First-principles data

## GaZn2Ag [R3m]
DFT (r2SCAN) results
interband ε2 (3 eV): 10
interband ε2 (5 eV): 2.2